DFT results

We ran GGA-PBEsol on a neutral Al interstitial in Al2S3 in No. 167 (Al-rich environment, 30 atoms per supercell) and found that its E_f is 3.03 eV.
When Y2AlSc4N7 in C2/m is calculated with PET-OMAD-S (machine-learned potential), the heat of formation is -1.81 eV per atom.
We ran GGA-PBE on Fe at the Ti position in Ba2TiSnO6 in No. 25 (1 of 4 replaced) and found that its total spin moment ms of the cell is 4 Bohr magnetons and its maximum local spin moment is 2.752 Bohr magnetons.
We ran HSE06@PBE on the (11-20) facet of ordered CdSe0.5Te0.5 in No. 156 (8.9 Å slab) and found that its CBM depth below vacuum is 3.77 eV.
When a free-standing 2D crystal of InBr3 in No. 12 (1 monolayer) is calculated with HSE06@PBE, the ionization potential is 8.09 eV.
We ran r²SCAN on Al substituting for Si (site 2 of 6) in SnGeSi3 in R3m (1 in 18) (remark: doubtful) and found that its density of electronic states g(E) within roughly 0.4 eV on either side of the Fermi level is 0.097 states/eV per atom.
When ScInGa2O6 in No. 164 is calculated with GGA-PBE, the hole eff. mass (directional harmonic avg.) is 2.276 m0.
We ran r²SCAN on Sn at the In position in LiTl2InF6 in No. 225 (1 of 4 replaced) and found that its total spin moment ms of the cell is 1 Bohr magnetons and its maximum local spin moment is 0.182 Bohr magnetons.
We ran GGA-PBEsol on ordered In0.25Ga0.25Al0.5P0.75As0.25 in No. 6 and found that its avg. distance from Ga to its 4 NNs is 2.384 Å and its avg. distance from In to its 4 NNs is 2.530 Å.
We ran HSE06@PBE on SnGe2SeTe2 in No. 156 and found that its calculated widest band gap in the vicinity of the Fermi level is 0.775 eV and its calculated energy separation between the highest filled and lowest empty states is 0.775 eV.
When the (11-20) facet of CsRbSnF6 in No. 156 (9.3 Å slab) is calculated with GGA-PBEsol, the average nearest-neighbor distance ⟨dNN⟩ is 2.179 Å, the height difference between the highest and lowest nuclei in the film is 8.939 Å and the shortest interatomic distance is 1.948 Å.
When the (001) surface of Ag in Fm-3m (8.1 Å film) is calculated with GGA-PBEsol, the density of electronic states g(E) within roughly 0.2 eV on either side of the Fermi level is 0.291 states/eV per atom.